Computed values

Crystal & Symmetry & Case & Functional & Remark & Result \\
\hline
Pbcn SnO$_2$ (110) slab model (α-PbO$_2$ prototype, 4 cation layers, no substrate) & - & hkl in the 4.7 × 5.7 × 5.2 Å cell setting, 2 HF/39 Å² adsorbed on each face & r²SCAN+rVV10 & not checked against measurements & mean bond length of F bound to 1 cation (at the surface) 1.94 Å; mean Bader charge of F bound to 1 cation (at the surface) -0.73 e; mean bond length of O bound to 3 cations (at the surface) 2.06 Å; mean Bader charge of O bound to 3 cations (at the surface) -1.30 e; mean bond length of OH bound to 2 cations (at the surface) 2.09 Å; mean Bader charge of OH bound to 2 cations (at the surface) -0.61 e \\
baddeleyite (zirconium oxide) & - & vacancy–La defect pair (V$_{\mathrm{O}}$–La$_{\mathrm{Zr}}$), global-minimum configuration found for each charge state & HSE06 hybrid DFT & not checked against measurements & lowest principal value of the elastic dipole (positive if it expands the crystal) (charge +1, Fermi level at the valence band top) 6.3 eV; middle principal value of the elastic dipole (positive if it expands the crystal) (charge +1, Fermi level at the valence band top) 12.9 eV; highest principal value of the elastic dipole (positive if it expands the crystal) (charge +1, Fermi level at the valence band top) 15.9 eV \\
2H-MoS2 & P63/mmc & C on S's site next to Re on Mo's site, 2H polytype, at the measured lattice, charge 0, Cs symmetry, local vibrational mode: the highest of 3 & RPBE & - & harmonic wavenumber 593 cm-1 \\
4H-carborundum & - & H in an interstitial position paired with vanadium at the Si position, 4H polytype, charge -2, spin 1, on the quasi-cubic site of Si, about Cs symmetry, nucleus: Si with 4 C at 1.83 to 1.90 Å, 3.16 Å from the atom with the most spin, mean of 3 alike & r²SCAN on HSE06 geometries & - & net spin on the atom (in its Voronoi cell) 0.010 electrons \\
Ga$_2$O$_3$ (amorphous) & - & mean spectrum of 8 random O atoms, pristine, quenched model 7, 1 eV broadening, energies calibrated against the measured ZnO peak & r²SCAN with half a core hole & such values missed their lab check; a learned potential made the glass & onset of the O K-edge absorption (where the cross-section reaches 0.25 Mb) 532.72 eV; centroid of the O K-edge absorption (over 528 to 548 eV) 539.39 eV; peak energy of the O K-edge absorption (1st of 2 peaks) 535.2 eV; peak energy of the O K-edge absorption (2nd of 2 peaks) 538.8 eV \\
V_In near the interface of coherently strained In$_{0.5}$Ga$_{0.5}$As on InP(001) & - & d = 2.2 Å from interface 1 into In$_{0.5}$Ga$_{0.5}$As, NN: 4 As & HSE06 hybrid DFT & one site in one model; a nearby site is lower; a lower state of another sort isn't counted; a broken-symmetry spin state; this method missed its lab check & effective correlation energy U (charge -2) 0.20 eV \\
β-trisilicon tetranitride & P6$_3$/m & P–Ge defect pair (P$_{\mathrm{Si}}$–Ge$_{\mathrm{Si}}$), net magnetization 1 μB (q = 0), 0 μB (q = -1), metastable geometry for q = 0 & HISS & one charge is never the lowest (negative U); it has rearranged away from the named sites & mass-weighted displacement ΔQ between the charge states (0/-1) 8.52 amu^½ Å; largest displacement of an atom between the charge states (0/-1) 1.40 Å \\
antipolar Pbca-ZrO$_2$ with 1.56% O-site vacancies that are not charge-compensated & - & lattice-matched to the (001) plane of the polar phase at +2% biaxial strain, in its own lowest-energy orientation, Zr$_{32}$O$_{63}$ supercell & DFT-LDA & not checked against measurements & energy relative to the polar Pca21 film -20.2 meV per formula unit \\
boron diffusion along the CSL heterointerface of Cu(111) and Ru(0001) & - & 13:12 lattice match, 16.1° rotation, strains of -2.7% and -2.7% in Ru & DFT (PBEsol) & the same calculation in r2SCAN missed its lab check; an idealized interface & energy of the substitutional B above the most stable state of B there 0.29 eV; energy of the interstitial B above the most stable state of B there 0.00 eV \\
aluminium antimonide & F-43m & fully relaxed (111)[-1-12] shear deformation & r2SCAN meta-GGA & this method missed its lab check & ideal shear strength (first peak of the true stress) 7.99 GPa; ratio of the ideal strength to the shear modulus 0.297 \\
alpha-Al2O3 & R-3c & N on O's site next to a vacancy of O, charge 0, C1 symmetry, atom: the defect's N, with 4 Al as neighbours & r2SCAN meta-GGA & - & on-site force constant (stiffest axis, with all other atoms held) 36.9 eV/Å²; on-site force constant (middle axis, with all other atoms held) 25.9 eV/Å²; on-site force constant (softest axis, with all other atoms held) 16.2 eV/Å² \\
gaseous Mo(EtCp)2H & - & name: bis(ethylcyclopentadienyl)hydridomolybdenum & G0W0@ωB97X-D3(BJ)//ωB97X-D3(BJ) & not checked against measurements & binding energy of occupied level 13 (counted from the highest, with levels of like energy grouped) 13.6 eV; binding energy of occupied level 14 (counted from the highest, with levels of like energy grouped) 13.7 eV; binding energy of occupied level 15 (counted from the highest, with levels of like energy grouped) 14.4 eV; binding energy of occupied level 16 (counted from the highest, with levels of like energy grouped) 15.3 eV; binding energy of occupied level 17 (counted from the highest, with levels of like energy grouped) 16.6 eV; binding energy of occupied level 18 (counted from the highest, with levels of like energy grouped) 17.4 eV \\
short-circuited Ti(0001)/wurtzite ZnO(0001)/Ti(0001) capacitor & - & N = 8 cation planes, hexagonal close-packed Ti strained to the film, monodomain & PBEsol with a finer k-mesh on r²SCAN+rVV10 geometries & the same calculation in HSE06 missed its lab check; an electrode reconstructed; an interface reacted; carriers spilled into the film in r2SCAN+rVV10, so barriers and fields reflect a pinned band edge, not the interface & electron barrier (interface that the polarization points away from) -0.85 eV; electron barrier (interface that the polarization points toward) -0.43 eV; hole barrier (interface that the polarization points away from) 1.56 eV; hole barrier (interface that the polarization points toward) 1.13 eV \\
amorphous Ga-Zn oxide (Ga:Zn = 1:2) & - & Ga atom (bonded to 4 O; 3.86 Å from the defect) at an O vacancy holding one H (charge +1; as H on metal; the missing O was bonded to 2 Ga and 1 Zn; nearest metals Ga at 2.1 Å, Zn at 2.3 Å, Ga at 2.4 Å, Ga at 3.0 Å and Zn at 3.2 Å) & r2SCAN meta-GGA & not checked against measurements; a learned potential made the glass; includes a lasting rearrangement of the glass; without the cell's charged background, about 0.2 eV higher per unit of positive charge; with the core hole its sign may differ & initial-state Ga 1s binding-energy shift (relative to its element's mean in the defect-free film) 0.52 eV; initial-state Ga 1s binding-energy shift (relative to the same atom without the defect) 0.26 eV \\
lone Ni adatom on stepped Ir(111) at the B step (triangular microfacet) & - & - & transition-state theory on r²SCAN+rVV10 & this method missed its lab check on barriers; the search for paths was incomplete; a saddle lies slightly off the traced path & rate per path of hopping on the terrace (25 °C) 1.2e+08 s⁻¹; rate per path of hopping on the terrace (100 °C) 9.1e+08 s⁻¹; rate per path of hopping on the terrace (250 °C) 9.1e+09 s⁻¹; rate per path of hopping on the terrace (400 °C) 3.3e+10 s⁻¹ \\
MgZnSe2 & P-4m2 & interstitial Cr, an ordered alloy, with the pure elements as reservoirs & r²SCAN+rVV10 with HSE06 band edges & a lower state may be missing; not checked against measurements & formation energy with Fermi level in mid gap 1.44 eV; most stable charge with Fermi level in mid gap 1 e \\
bare Co(0001) surface & - & Cl atom (bonded to 3 Co of the surface) of the adsorbed product of the step MoO2Cl2 → MoO2Cl* + Cl*, coverage 1.19 × 10¹⁴ cm⁻² & PBEsol ΔSCF on r²SCAN+rVV10 geometries & not checked against measurements; the product may have lower forms & core-level Cl 2p3/2 binding-energy shift (relative to Cl bonded to Mo in gaseous MoO2Cl2, after adding the adsorbate-free surface's work function) -2.77 eV \\
amorphous multicomponent oxide with In, Ga and Zn cations in a mole ratio of 1:1:4 & - & Zn atom (with a share of the trapped electrons; neighbours O at 1.96, 1.99 and 2.04 Å; nearest metal Zn at 2.48 Å; 2.11 Å from the defect) at an O vacancy with one H 3.8 Å away (charge -1; as H on metal; the missing O was bonded to 1 In, 1 Ga and 2 Zn; the metals nearest to the vacant site are Zn at 1.6 Å, In at 1.6 Å, Zn at 2.1 Å, Zn at 2.4 Å and Ga at 2.9 Å) & HSE06 ΔSCF on r²SCAN geometries & not checked against measurements; a learned potential made the glass; it may ionize in a larger cell; metals trap two of the electrons, and in HSE06 such forms are almost never as stable as charge +1; without the cell's charged background, about 0.2 eV higher per unit of positive charge & core-level Zn 2p binding-energy shift (relative to its element's mean in the defect-free film) -0.06 eV \\
(0001) face of hexagonal-phase La$_2$O$_3$ after hydroxylation, with OH at an areal density of 10.0 nm⁻² & - & surface O atom (bonded to H and 2 La; 0.2 Å above the adsorbate-free surface's top heavy atom) beside reacted F2 (split into 2 × F (on La)), coverage 0.83 × 10¹⁴ cm⁻² & r²SCAN ΔSCF on r²SCAN+rVV10 geometries & its lab check passed, but had no case like this; one of several forms of this termination; the surface is metastable, as it has a lower form; other products may be lower; a little less sure, as it converged slowly & core-level O 1s binding energy (from the vacuum level of the adsorbate-free surface, calibrated to one measured line) 534.24 eV \\
molybdenum mononitride & Pnma & one Br atom captured by the N monovacancy, Br coordinated by 6 Mo and 8 N, vacancy formation energy included, Br referenced to Br$_2$ gas and removed N to elemental N & r2SCAN meta-GGA & not checked against measurements; the defect's cell may have distorted, which slightly raises its energy & solution energy (without zero-point energy) 6.00 eV; solution energy (with zero-point energy) 6.05 eV \\
gaseous Ga(OMe) & - & name: methoxogallium & binary-encounter-Bethe (BEB) theory on G0W0 levels//ωB97X-D3(BJ) & not checked against measurements & total electron-impact ionization cross section at 70 eV 8.28 Å²; total electron-impact ionization cross section at 100 eV 8.20 Å²; total electron-impact ionization cross section at 200 eV 6.83 Å²; total electron-impact ionization cross section at 500 eV 4.31 Å²; total electron-impact ionization cross section at 1000 eV 2.73 Å² \\
ordered Hf$_{0.5}$Zr$_{0.5}$O$_2$ & Pc & N at the O position, at an O site coordinated by 2 Hf and 1 Zr (mean distance 2.11 Å), magnetic moment 0 μB in charge state +1 and 1 μB in charge state 0 & r2SCAN meta-GGA & one charge is never the lowest (negative U) & mass-weighted displacement ΔQ between the charge states (+1/0) 5.94 amu^½ Å; largest displacement of an atom between the charge states (+1/0) 0.80 Å \\
the reactant complex of the gas-phase ligand exchange Ru(acac)2(CO)2 + Al(CH3)2Cl → Ru(acac)Cl(CO)2 + Al(acac)(CH3)2 & - & singlet; acac: acetylacetonate & ωB97X-D3(BJ) & - & entropy at 298 K and 1 bar relative to the separated reactants -210.1 J/(mol K); total Hirshfeld charge on the first reactant's atoms 0.35 e \\
Al(CH3)2 adsorbed on Al-terminated γ-TiAl(110) precovered with 4.4 N(CH3)2 per nm² & - & lateral cell area: 1.37 nm² & rev-vdW-DF2 & the layer rearranges into a higher form than its reference, and a lower one may exist & net Bader charge on the adsorbate 0.25 e; work function change on adsorption 0.26 eV; highest harmonic wavenumber of the adsorbate 3042 cm-1 \\
OH-terminated α-cristobalite SiO$_2$(101) with 4.9 OH nm⁻² as single silanols & - & reaction O-Ti(OEt)3* + H2O → O-Ti(OH)(OEt)2* + EtOH (co-reactant's ligand exchange; following O-H* + Ti(OEt)4 → O-Ti(OEt)3* + EtOH; the grafted Ti is bonded to one O of the surface), lateral cell size 1.63 nm² & HSE06-D3(BJ)//r²SCAN+rVV10 & - & theoretical gap of the thin slab with its surface states (before the step) 5.83 eV; highest occupied level of the slab (before the step, relative to vacuum) -7.62 eV; lowest unoccupied level of the slab (before the step, relative to vacuum) -1.79 eV; theoretical gap of the thin slab with its surface states (at the transition state) 5.71 eV; theoretical gap of the thin slab with its surface states (after the step, with any gaseous product gone) 6.32 eV; highest occupied level of the slab (after the step, with any gaseous product gone, relative to vacuum) -8.02 eV \\
Mg-on-Ga substitution near the Si$_3$N$_4$/polar GaN interfaces & - & 5.9 Å from the Si$_3$N$_4$/Ga-face GaN(0001) interface (interface 1), on the GaN side & TASK & one site in one model; shallow levels aren't counted & stable charge across the gap of GaN -1 e \\
aluminium nitride & - & vacancy–Ga defect pair (V$_{\mathrm{Al}}$–Ga$_{\mathrm{Al}}$), charge -2, spin 1/2, about Cs symmetry, nucleus: Al with 4 N at 1.80 to 1.93 Å, 3.8 Å from the atom with the most spin, mean of 2 alike & PBEsol on HSE06 geometries & the isotropic part lacks core polarization & isotropic ²⁷Al hyperfine coupling a -3.20 MHz; axial ²⁷Al hyperfine coupling b (A∥ = a + 2b) 0.22 MHz \\
InAlP2 (P-4m2) with Si on 3.12% of the Al sites (3.4×10²⁰ cm⁻³) & - & ordered alloy, periodic array of neutral dopants, at the undoped r2SCAN lattice, no spin-orbit coupling & TASK on r²SCAN geometries & not checked against measurements & shift on doping of the lowest level into which the conduction band edge splits -0.076 eV; spectral weight of the lowest level into which the conduction band edge splits 79 %; shift on doping of the second-lowest level into which the conduction band edge splits 0.066 eV; spectral weight of the second-lowest level into which the conduction band edge splits 17 % \\
ordered Ga$_{0.5}$Al$_{0.5}$Sb & P-4m2 & Ru at the Ga position, ordered phase of the alloy & DD-RSH-CAM & - & zero phonon line (hole capture at charge -1) 0.64 eV; relaxation energy (hole capture at charge -1) 0.15 eV; mean phonon energy (hole capture at charge -1) 20 meV; lower bound on the Huang Rhys factor (hole capture at charge -1) 7.8; classical barrier to nonradiative capture (hole capture at charge -1) 0.39 eV; emission peak if radiative (hole capture at charge -1) 0.49 eV \\
surface decomposition of AlF$_3$* to AlF$_2$* + F* on the Al termination of Ni$_2$Al$_3$(10-11) & - & - & RPBE//rev-vdW-DF2 & - & activation barrier from the adsorbed reactant 0.73 eV; energy of the transition state relative to the gas-phase reactant -1.32 eV \\
clean (110)-oriented InP surface & - & reaction Si2H6(g) → SiH3* + SiH3* (dissociative adsorption; SiH3 goes to the In atom and SiH3 to the P atom) at two top atoms that face each other across a trough (bare In and bare P), lateral cell size 1.47 nm² & RPBE//r²SCAN+rVV10 & r2SCAN+rVV10 missed its lab check on barriers & activation barrier (from the adsorbed state) 0.93 eV; transition-state energy (relative to the separated reactants) 1.13 eV; reverse barrier 0.95 eV; overall barrier (largest rise from any state to a later one) 1.13 eV \\
an extra Be atom in amorphous Ni50Ta50 & - & relaxed from the largest voids, mean over sites & RPBE on r²SCAN geometries & not checked against measurements; a learned potential made the glass & solution energy (against bulk Be) -0.12 eV; solution energy at the easiest hop's saddle (against bulk Be) 1.04 eV \\